Simulation summary

formula  symmetry  case  functional  result
Cs4F3Br  Pmmm  -  hybrid DFT (HSE06)  crystallographic density Dx 4.077 g/cm^3; average distance from each atom to its closest neighbor 3.082 Å; lattice parameter a 4.425 Å; b-axis lattice constant 6.686 Å; c-axis length 9.203 Å; average distance d_avg from F to the 6 nearest atoms 3.187 Å
Hf2In5(100)  P4/mbm  15.3 Å thin film  DFT (r2SCAN)  surface energy σ 1.3 J/m2